Calculated properties

MgRh5 [R32], -2.4% biaxial strain in the (0001) plane
functional: r²SCAN
strain along the (0001) plane normal: 1.914 %

ferroelectric LiTaO3 [R3c], +4.5% biaxial strain in the (0001) plane
functional: r²SCAN
strain along the (0001) plane normal: -2.392 %

MoNbVP₃ [No. 146], -1.6% (0001) biaxial strain
functional: r²SCAN
strain along the (0001) plane normal: 1.220 %

CuScSi [No. 194], +0.8% (0001) biaxial strain
functional: r²SCAN
strain along the (0001) plane normal: -0.964 %

ZnGaInO₄ [No. 160], +1% (0001) biaxial strain
functional: r²SCAN
strain along the (0001) plane normal: -0.971 %

Si₃GeSn₂ [No. 156], -2.25% (0001) biaxial strain
functional: HSE
strain along the (0001) plane normal: 0.975 %

ordered Rb₀.₅K₂.₅P [No. 156], -1.5% (0001) biaxial strain
functional: HSE
strain along the (0001) plane normal: 0.596 %

PbMg₂S₃ [No. 164], +2% (0001) biaxial strain
functional: r²SCAN
strain along the (0001) plane normal: -1.342 %

NbYN₂ [No. 194], +3% (0001) biaxial strain
functional: r²SCAN
strain along the (0001) plane normal: -1.352 %

SnAg₅ [No. 189], +2% (0001) biaxial strain
functional: r²SCAN
strain along the (0001) plane normal: -1.646 %

InBi₃S₆ [No. 160], +4.5% (0001) biaxial strain
functional: r2SCAN+D3(BJ)
strain along the (0001) plane normal: -4.820 %

Re₄S₄Te₃Se [No. 160], -0.5% (0001) biaxial strain
functional: r²SCAN
strain along the (0001) plane normal: 0.293 %

3R-NbS₂, -1% (0001) biaxial strain
functional: r2SCAN+D3(BJ)
strain along the (0001) plane normal: 0.256 %

wurtzite InSb, -3% (0001) biaxial strain
functional: r²SCAN
strain along the (0001) plane normal: 1.525 %

In4GaPAs4 [R3m], +4.5% biaxial strain in the (0001) plane
functional: r²SCAN
strain along the (0001) plane normal: -2.316 %

Ga₅In₃Se₅S₃ [No. 156], -0.75% (0001) biaxial strain
functional: r2SCAN+D3(BJ)
strain along the (0001) plane normal: 0.483 %